Simulation summary

| compound | space group | case | theory | remark | result |
|---|---|---|---|---|---|
| Cu$_{3}$Ag$_{3}$Al$_{2}$ | P$\bar{6}$2m | on the lattice of Au3Ag3Al2 | DFT-PBEsol | - | D(E) averaged from about 0.2 eV below to about 0.2 eV above E$_{F}$ 0.270 states/eV per atom |
| CaLaPdAg | Amm2 | - | PBEsol+SOC | - | D(E) averaged from about 0.2 eV below to about 0.2 eV above E$_{F}$ 0.711 states/eV per atom; average Fermi velocity 3.949 10⁵ m/s |
| SrMgCu$_{2}$Ag$_{2}$ | P$\bar{3}$m1 | - | r2SCAN-L | - | D(E) averaged from about 0.2 eV below to about 0.2 eV above E$_{F}$ 0.406 states/eV per atom |
| CSi$_{3}$ | P$\bar{6}$m2 | +2.25% biaxial strain in the (0001) plane | DFT-PBEsol | - | D(E) averaged from about 0.2 eV below to about 0.2 eV above E$_{F}$ 0.164 states/eV per atom; strain energy per atom 5.853 meV per atom; mean biaxial stress (tension positive) 3.246 GPa |
| CaMgLa2 | Pmm2 | - | r2SCAN+SOC | - | D(E) averaged from about 0.2 eV below to about 0.2 eV above E$_{F}$ 1.187 states/eV per atom; average Fermi velocity 2.994 10⁵ m/s |
| LaCd | Cmcm | - | SG4 | - | D(E) averaged from about 0.2 eV below to about 0.2 eV above E$_{F}$ 0.997 states/eV per atom; average Fermi velocity 3.489 10⁵ m/s; modulus of rigidity (Hill average) 17.30 GPa; modulus of elasticity (Hill average) 45.22 GPa; Poisson's ratio (Voigt–Reuss–Hill average) 0.307; speed of sound (longitudinal, polycrystalline) 2.897 km s⁻¹ |
| InAuSb$_{2}$ | P$\bar{4}$m2 | on the lattice of InGaSb2 | WC | - | D(E) averaged from about 0.2 eV below to about 0.2 eV above E$_{F}$ 0.530 states/eV per atom |
| Os$_{3}$As$_{2}$ | P$\bar{3}$m1 | +3% shear strain between [0001] and [11-20] | DFT-r2SCAN | - | D(E) averaged from about 0.2 eV below to about 0.2 eV above E$_{F}$ 0.656 states/eV per atom; strain energy per atom 4.241 meV per atom; shearing stress 2.875 GPa |
| In3Bi2 | P-3m1 | - | r2SCAN+SOC | - | D(E) averaged from about 0.2 eV below to about 0.2 eV above E$_{F}$ 0.433 states/eV per atom |
| ordered Ba$_{0.5}$Sr$_{0.5}$ZnIn | P$\bar{3}$m1 | - | rev-vdW-DF2 | - | D(E) averaged from about 0.2 eV below to about 0.2 eV above E$_{F}$ 0.518 states/eV per atom |
| LiSi$_{2}$Sb$_{3}$ | Imm2 | - | DFT-PBEsol | - | D(E) averaged from about 0.2 eV below to about 0.2 eV above E$_{F}$ 0.153 states/eV per atom; modulus of rigidity (Hill average) 17.18 GPa; modulus of elasticity (Hill average) 44.70 GPa; Poisson's ratio (Voigt–Reuss–Hill average) 0.301; speed of sound (longitudinal, polycrystalline) 3.802 km s⁻¹; transverse elastic wave velocity in the polycrystal 2.028 km s⁻¹ |
| AgAl | Cmme | - | WC | doubtful | D(E) averaged from about 0.2 eV below to about 0.2 eV above E$_{F}$ 0.270 states/eV per atom |